Computed values

PBEsol, harmonic predicts that InSbTe3 (space group R3m) (element: Sb) has a lowest zone-centre optic phonon wavenumber calculated with PBEsol (negative when imaginary) of 45 cm^-1, a GGA-PBEsol frequency of the top Gamma-point phonon excluding the LO shift of 159 cm^-1, a lowest phonon frequency at cell-doubling q-points (PBEsol, negative if imaginary) of 21 cm^-1, a PBEsol frequency of the most unstable phonon mode (negative, or 0 if no mode is unstable) of 0 cm^-1, an upper edge of the PBEsol phonon spectrum of 164 cm^-1 and a mean vibrational frequency calculated with the PBEsol functional of 89 cm^-1.

PBEsol, harmonic gives In₂Ir (space group Fddd) a lowest zone-centre optic phonon wavenumber calculated with PBEsol (negative when imaginary) of 22 cm^-1, a GGA-PBEsol frequency of the top Gamma-point phonon excluding the LO shift of 218 cm^-1, a lowest phonon frequency at cell-doubling q-points (PBEsol, negative if imaginary) of 25 cm^-1, a PBEsol frequency of the most unstable phonon mode (negative, or 0 if no mode is unstable) of 0 cm^-1, an upper edge of the PBEsol phonon spectrum of 218 cm^-1 and a mean vibrational frequency calculated with the PBEsol functional of 111 cm^-1.

PBEsol, harmonic gives DyK₃Nb₂O₈ (space group P3̄m1) a lowest zone-centre optic phonon wavenumber calculated with PBEsol (negative when imaginary) of -32 cm^-1, a GGA-PBEsol frequency of the top Gamma-point phonon excluding the LO shift of 886 cm^-1, a lowest phonon frequency at cell-doubling q-points (PBEsol, negative if imaginary) of -60 cm^-1, a PBEsol frequency of the most unstable phonon mode (negative, or 0 if no mode is unstable) of -60 cm^-1 and an upper edge of the PBEsol phonon spectrum of 913 cm^-1.

PBEsol, harmonic gives Pb₂SeTe (space group R3̄m) (element: Te) a lowest zone-centre optic phonon wavenumber calculated with PBEsol (negative when imaginary) of 46 cm^-1, a GGA-PBEsol frequency of the top Gamma-point phonon excluding the LO shift of 123 cm^-1, a lowest phonon frequency at cell-doubling q-points (PBEsol, negative if imaginary) of 28 cm^-1, a PBEsol frequency of the most unstable phonon mode (negative, or 0 if no mode is unstable) of 0 cm^-1, an upper edge of the PBEsol phonon spectrum of 139 cm^-1 and a mean vibrational frequency calculated with the PBEsol functional of 75 cm^-1.

PBEsol, harmonic gives K2Mg2Be3F12 (space group P213) a lowest zone-centre optic phonon wavenumber calculated with PBEsol (negative when imaginary) of -20 cm^-1, a GGA-PBEsol frequency of the top Gamma-point phonon excluding the LO shift of 907 cm^-1, a lowest phonon frequency at cell-doubling q-points (PBEsol, negative if imaginary) of -28 cm^-1, a PBEsol frequency of the most unstable phonon mode (negative, or 0 if no mode is unstable) of -28 cm^-1 and an upper edge of the PBEsol phonon spectrum of 916 cm^-1.